PBEsol ΔSCF on r²SCAN+rVV10 geometries gives a C atom (in C2H5Ga; bonded to 3 H and C) of reacted GaEt3 (split into C2H5Ga (on Pd) and 2 × C2H5 (on Pd)) on bare Pd(111) (coverage 0.95 per nm²) (remark: not checked against measurements; other products may be lower; a charge-transfer final state, so the main line may lie higher) a core-level C 1s binding-energy shift (relative to C bonded to 3 H and C in gaseous GaEt3, after adding the adsorbate-free surface's work function) of -0.35 eV.
a mean-field microkinetic model on rev-vdW-DF2 (worse than guessing on published processes) predicts that thermal ALD of CuAl on Al/Cu-terminated η2-CuAl(001) (axes b < c < a) from Cu(hfac)(vtms), then Al(CH3)2Cl, then H2 (doses: 10 Pa for 2 s then 100 Pa for 10 s then 100 Pa for 10 s, with 5 s purges, hfac: hexafluoroacetylacetonate, vtms: vinyltrimethylsilane, SiC5H12) (remark: this model missed its lab check; the precursor already loosens a ligand as it lands; the model has no sink for the precursor's carbon, so any that stays limits growth; saturation is unsure, as dense layers rebuild the surface; no growth of CuAl, with solid Al2O3 favoured; that may be false, as this functional puts deposition too far uphill) has a net Al growth per cycle (100 °C) of 0.00 atoms/nm², a net Cu growth per cycle (100 °C) of 0.00 atoms/nm², a net Al growth per cycle (200 °C) of 0.00 atoms/nm², a net Cu growth per cycle (200 °C) of 0.00 atoms/nm², a net Al growth per cycle (300 °C) of 0.00 atoms/nm² and a net Cu growth per cycle (300 °C) of 0.0064 atoms/nm².